{"compound": "Ru2CoPdSi8", "space_group": "P2/m", "method": "DFT (LDA)", "average Pd-site bond length (8 nearest neighbors) [Å]": 2.490}
{"compound": "Au₂PdInSn₄", "space_group": "P2/m", "method": "DFT-r2SCAN", "average Pd-site bond length (8 nearest neighbors) [Å]": 2.763}